Computed values

| formula | space group | theory | remark | energy relative to the composition-weighted average of IrPdO4 and IrPtO4 in their Cmmm forms [meV atom⁻¹] |
|---|---|---|---|---|
| orthorhombic Ir2PdPtO8 | No. 71 | r2SCAN meta-GGA | doubtful: the cell and its end members may not have kept one structure | 7.943 |